[rev-vdW-DF2] AlClF2 adsorbed on Al-terminated Al3Ta(110): shortest Al–Ta bond length between adsorbate and surface = 2.74 angstrom, minimum Al-Al bond length between adsorbate and surface = 2.82 angstrom, shortest F–Al bond length between adsorbate and surface = 1.92 angstrom, adsorbate Al–Cl bond length = 2.14 angstrom, adsorbate Al–F bond length = 1.83 angstrom